First-principles data

ZnRb2GeS4 in I-42m, no. 121, fixed Rb2ZnGeSe4 cell | DD-RSH-CAM | calculated E_gap 4.6 eV
Ca4RbP2As in P4/mmm, no. 123 | MS1 | formation energy per atom -0.9 eV per atom